Calculated properties

r2SCAN gives Nb5 Pd1 (Cmmm) a volume per atom of 17.4 Å3/atom.